Calculations on Br at the Se position in CdBe₂Se₃ (Fdd2) (16b site (0.03, 0.42, 0.62), under growth conditions most favorable to the defect) with r2SCAN with HSE06 band edges yield a defect formation enthalpy with the Fermi energy at midgap of 0.76 eV.
Calculations on interstitial H in Mg6SnO8 (Fm-3m) with r2SCAN with HSE06 band edges (remark: further charges may be stable; The perfect crystal gains by a distortion that a defect or a carrier set off in another calculation, so it is probably unstable at 0 K, and these numbers are for the undistorted form) yield an unpaired electron count at charge +1 of 0.00 and an unpaired electron count at charge 0 of 1.
With r2SCAN+rVV10 with HSE06 band edges, we obtain for Zr on Dy's site in RbDyS2 (R-3m) (remark: further charges may be stable) a number of unpaired non-4f electrons (q = +1) of 0.00 and a number of unpaired non-4f electrons (q = 0) of 1.
With r²SCAN, we obtain for the F–vacancy pair moving on the O sublattice in tetragonal ZrO₂ (charge state +3) (remark: The guest and the vacancy have formal charges of one sign, so they may repel, and be kept together only by the definition) an E_m in the (0 0 1) plane of 0.60 eV, an energy of the highest-lying transition state in which the impurity atom moves of 0.18 eV and an upper limit of the migration energy for three-dimensional diffusion of 0.83 eV.
With r2SCAN+rVV10 with HSE06 band edges, we obtain for Cr at the Sr position in ordered SrSe₀.₂S₀.₈ (C2/m) (on the 4i (0.2, 0, 0.8) site) an unpaired electron count at charge +1 of 3, an unpaired electron count at charge 0 of 4 and an unpaired electron count at charge -1 of 5.
Calculations on weberite-type Gd₃NbO₇ (C222₁) with r²SCAN yield a Nb–O nearest-neighbor distance of 1.92 angstrom and a Gd–O nearest-neighbor distance of 2.24 angstrom.
Calculations on the Ti vacancy in Ba₄Ti₃O₁₀ (Fmm2) (8c (0, 0.14, 0.49)) with r2SCAN with HSE06 band edges (remark: further charges may be stable) yield a trap level E_t − E_v (2+/0) of 0.93 eV, a trap depth E_c − E_t (2+/0) of 2.91 eV, a trap level E_t − E_v (3-/4-) of 1.69 eV and a trap depth E_c − E_t (3-/4-) of 2.16 eV.
With r2SCAN+rVV10 with HSE06 band edges, we obtain for Te on the Cd site in Mg₂CdTe₃ (Cc) (under the most favorable growth conditions for the defect) a defect formation enthalpy with the Fermi energy at midgap of 1.73 eV.
With r2SCAN+rVV10 with HSE06 band edges, we obtain for Ag on Hg's site in cinnabar (HgS) (P3221) a luminescence band width at room temperature for capture of an electron by the defect with charge 0 of 0.30 eV.
With r²SCAN, we obtain for the CsCl-type ScIr(100) surface (outermost layer half a layer of Ir, subsurface Sc) an electron work function of 3.65 eV.
With HSE06, we obtain for the (10-11) surface of BaSrTeSe (R3m) (ending in half a plane of Ba over Se, from the bulk band edges) an ionization potential of 3.75 eV.
Calculations on an oxygen–beryllium divacancy (V_{O}–V_{Be}) in wurtzite BeO with r²SCAN yield a trap level E_t − E_v (2+/+) of 0.04 eV, a trap level E_t − E_v (+/0) of 0.75 eV, a trap level E_t − E_v (0/-) of 4.60 eV and a trap level E_t − E_v (-/2-) of 5.13 eV.
Calculations on the CaFe₂(P₂O₇)₂(001) surface (P-1) (outermost layer half a layer of CaFe, subsurface O) with r2SCAN+U yield an occupied surface-state energy referenced to the valence band top of 0.67 eV, an energy separation of unfilled surface states below the conduction-band bottom of 0.24 eV and a directionally averaged tensile surface stress of 0.5 N/m.
Calculations on N at the Se position in stannite-type Cu₂CdSnSe₄ with r2SCAN with HSE06 band edges yield a trap level E_t − E_v (0/-) of 0.04 eV and a trap depth E_c − E_t (0/-) of 0.57 eV.
Calculations on the (100) surface of Hf4CuP (P4/mcc) (ending in Cu over Hf) with r²SCAN yield an electron work function of 3.97 eV.
With r²SCAN, we obtain for the HfZr₃O(100) surface (Pm-3m) (outermost layer HfZr, subsurface Zr₂O and, on the other side, outermost layer Zr₂O, subsurface HfZr) an average surface formation energy of 1.64 J/m² and a mean surface stress (f_xx + f_yy)/2 (tension positive) of 2.6 N/m.